DFT results

[RPBE] Ni (Fm-3m, no. 225), interstitial P (P(i)), FM, lowest-energy site, P coordinated by 6 Ni: Bader charge on P = -0.07 e, Bader atomic volume of phosphorus = 11.0 Å^3, P site moment, m(P) = 0.00 μ_B, total magnetic moment change ΔM with respect to the pristine host = -3.3 μ_B
[r²SCAN] 4H-SiC (P63mc, no. 186), Be atom occupying a Si lattice site neighboring a P atom occupying a C lattice site (BeSi–PC), 4H polytype, charge +1, on the Si site with 4 C at 1.89 to 1.90 Å and the C site with 4 Si at 1.89 Å, atom: P with 1 Be at 2.13 Å and 3 Si at 2.17 to 2.19 Å, part of the defect (remark: the ground state's spin is unsure): ground-state Bader charge of P = -1.64 e
[r²SCAN] beta-Si3N4, Hf atom occupying a Si lattice site neighboring a P atom occupying a Si lattice site (HfSi–PSi), charge -3, atom: P with 2 N at 1.83 to 1.84 Å, part of the defect: ground-state Bader charge of P = 0.65 e
[r²SCAN] zinc-blende InP (F-43m), Au on In's site, charge -2, atom: P with 1 Au at 2.42 Å and 3 In at 2.52 Å, 2.4 Å from the defect: ground-state Bader charge of P = -0.61 e, Δq_Bader(P) relative to the pristine bulk = 0.21 e